Crystal & Space group & System & Method & Remark & Single-atom tellurium binding energy in the host [eV] \\
\hline
Ti₈GaC₄ & I4/m & Te in an interstitial position (Teᵢ) & r2SCAN & with one Ga atom pushed out of its site, for that concentration alone, with the framework broken & -1.08 \\
YSi₃ & I4/mmm & Te in an interstitial position (Teᵢ) & r2SCAN & with the framework broken & -2.48 \\